r2SCAN+rVV10 predicts that tBuCOOH adsorbed on α-cristobalite SiO2(101) with 2.4 OSiMe3 and 2.4 OH per nm² (0.61 intact molecules per nm²) (remark: one of several forms of this termination; at best metastable, as a reacted form is lower in r2SCAN+rVV10) has a shortest H-bond donated by the adsorbate (O–H···O, H···acceptor distance) of 1.82 angstrom, a largest C-O bond length change, adsorbed minus free molecule of -0.020 angstrom and a largest O-H bond length change, adsorbed minus free molecule of 0.017 angstrom.
r2SCAN+rVV10 predicts that CH3Cl-adsorbed hydroxylated α-Al2O3 (0001) surface, 15.3 bridging OH groups/nm² (0.73 intact molecules per nm²) has a shortest H-bond distance r(H···Cl), surface O-H donor of 2.40 angstrom, a largest C-Cl bond length change, adsorbed minus free molecule of 0.013 angstrom and a largest C-H bond length change, adsorbed minus free molecule of 0.003 angstrom.